[r2SCAN] orthorhombic Ag3CrS4 (space group Pmn21, orthorhombic): magnetic moment at the Cr site = 1.44 μB
[r2SCAN] tetragonal CaPt2As2 (space group P4/nmm, tetragonal): Pt 5d electron count per atom (filled states) = 8.9, band center ε_5d − E_F of occupied Pt states = -3.75 eV, As 4s electron count per atom (filled states) = 1.7, band center ε_4s − E_F of occupied As states = -11.72 eV, As 4p electron count per atom (filled states) = 3.7, band center ε_4p − E_F of occupied As states = -4.44 eV